First-principles data

Q: What does r²SCAN give for In2 Mg1 Se4 in No. 121?
A: The volume is 28.7 Å³ per atom.

Q: What does r²SCAN give for Br4 Cs1 F4 K1 Rb2 in No. 38?
A: The volume is 27.3 Å³ per atom.